When ZrSn2 (Cmcm) is calculated with hybrid DFT (HSE06), the minimum optical phonon frequency ω_min at the Γ point (imaginary modes negative) is 73.14 1/cm.
We ran hybrid DFT (HSE06) on CaCdVO4 (Cm) and found that its calculated E_gap is 2.98 eV.
When CdO (P3221) (on the lattice of HgO) is calculated with mBEEF, the calculated E_gap is 0.00 eV. As measured, CdO (Fm-3m) has an optical gap of 2.3 eV (undoped).
We ran PET-MAD-S 1.6 (machine-learned potential) on NaSrIrH6 (P3m1) (remark: without LO-TO splitting) and found that its top zone-centre optical mode is 2044 1/cm.
When CuO2F6 (P-1) (at 1 GPa) is calculated with BEEF-vdW, the magnetic moment is 0.11 Bohr magnetons per atom.
We ran hybrid DFT (HSE06) on Cs3Li2Br5 (Imm2) and found that its calculated Eg (direct) is 5.350 eV.
We ran SCAN on LiAgRuH6 (P-6m2) and found that its calculated E_gap is 0.00 eV.
When W2PtIr (Amm2) is calculated with r2SCAN+SOC, the E_f is -0.12 eV per atom.
When Ca2Mn4PbGe3 (Amm2) is calculated with DFT-PBEsol, the minimum optical phonon frequency ω_min at the Γ point (imaginary modes negative) is 63.65 1/cm.
We ran DFT (r2SCAN) on TaGeSi (F222) and found that its density of states N(E) averaged over approximately EF ± 0.2 eV is 0.252 states/eV per atom, its direction-averaged ωp is 3.776 eV and its directionally averaged resistivity–mean free path product is 21.58 10⁻¹⁶ Ω m².
When BaTlS6I (P-6m2) is calculated with OFR2, the calculated E_gap is 0.00 eV.
We ran hybrid DFT (HSE06) on SnSc4S7 (P-3m1) and found that its calculated E_gap is 1.48 eV.
We ran evGW@r2SCAN on KSrP (R-3m) and found that its calculated E_gap is 1.63 eV.
When beta-hafnium molybdate (uniaxially strained by -1.5% along [100]) is calculated with DFT (r2SCAN) (remark: without LO-TO splitting), the top zone-centre optical mode is 1029 1/cm.
When Ca2Ir3Si (R-3m) is calculated with SG4, the E_f is -0.58 eV per atom.
When NaH2N (C2) is calculated with RPA@r2SCAN (remark: doubtful: it includes the strain energy of another functional's geometry), the E_f is -0.34 eV per atom. In experiments on NaH2N (Fddd), the formation enthalpy is -28.4 kcal/mol, or -0.308 eV/atom (298 K).